First-principles data

According to DFT (PBE), trigonal InGaAlN3 (space group P3m1, trigonal) (remark: doubtful) has a static dielectric constant of 12.2. At the DFT (PBE) level, trigonal ordered Mg0.5Zn0.5Se (space group P3m1, trigonal) (+0.8% equibiaxial strain in (0001)) shows a static dielectric constant of 9.2. According to DFT (PBEsol), tetragonal Rb4HCl3 (space group P4/mmm, tetragonal) (-1.5% equibiaxial strain in (100)) has a static dielectric constant of 9.0. According to DFT (PBE), BaNaAgSnSe4 (space group C2) (at 1 GPa) (remark: doubtful) has a static dielectric constant of 13.4. According to DFT (PBEsol), monoclinic ordered Ge0.5Si0.5O2 (space group P2, monoclinic) (at the lattice parameters of SnSiO4) has a static dielectric constant of 5.7. At the DFT (PBEsol) level, cubic Mg3CTe (space group Pm-3m, cubic) (-0.8% equibiaxial strain in (001)) (remark: doubtful) shows a static dielectric constant of 27.8. At the DFT (PBEsol) level, BaSrTi2O6 (space group Cm) (+4.5% biaxial strain in the (001) plane) (remark: doubtful) shows a static dielectric constant of 36.7. Experiment gives unstrained Ba0.5Sr0.5TiO3 (alloy, Pm-3m) a static permittivity of 1908 (at 1 kHz). According to PBE+D3(BJ), monoclinic ordered Cd0.5Hg0.5Cl2 (space group C2/m, monoclinic) has a static dielectric constant of 8.3.